DFT results

revPBE gives BiY4SbS3 (space group P-6m2, No. 187) (remark: doubtful: it includes the strain energy of another functional's geometry) an energy of mixing ΔE_mix (reference states: Y4Sb2S3 and Y4Bi2S3, both in space group P-6m2) of 1.166 meV/atom.